1. Cu6Ir3Pt (P-6m2), +2.4% biaxial strain in the (0001) plane: DFT (PBEsol) (remark: doubtful) energy relative to the unstrained structure 19.82 meV per atom
2. ordered Ge₀.₅Si₁.₅C₃ (Cm), +1.2% biaxial strain in the (010) plane: r2SCAN+D3(BJ) D(E) averaged from about 0.2 eV below to about 0.2 eV above EF 0.121 states/eV per atom
3. InGa3N4 (Cm): DFT (LDA) volume per atom 12.0 Å3/atom
4. VAlO₄ (I4₁/a): PBE+U harmonic mean of the directional hole effective masses 1.454 mₑ
5. MoReAg₂O₆ (R-3): MACE-MPA-0 (machine-learned potential) bulk modulus K 150 GPa
6. SnCdGe₂O₄ (Cm): rev-vdW-DF2 ⟨d⟩ from the Cd site to its 4 NNs 2.323 Å
7. InSbSeTe2 (Imm2), -1.2% biaxial strain in the (001) plane: SevenNet-l3i5 (machine-learned potential) energy relative to the unstrained structure 1.596 meV per atom, average of the two in-plane principal stresses (tension taken as positive) -0.714 GPa
8. tetragonal LaOF, -3.6% uniaxial strain along [110]: DFT (PBEsol) static dielectric constant ε0 13.9
9. MnVO₃ (R32): DFT (PBE) (remark: doubtful: it includes the strain energy of another functional's geometry) formation energy from the elements -1.97 eV atom⁻¹
10. rock-salt AgCl (Fm-3m), +1.6% uniaxial strain along [001], other dimensions held: DFT (PBE) calculated direct gap Eg,dir 2.852 eV [measured: unstrained AgCl (Fm-3m): smallest direct gap = 5.15 eV]
11. InBAlN3 (P21): RPBE average electron effective mass 0.37 mₑ
12. InSbTe₃ (Immm), at 6 GPa: DFT (PBE) (remark: doubtful) D(E) averaged from about 0.2 eV below to about 0.2 eV above EF 0.348 states/eV per atom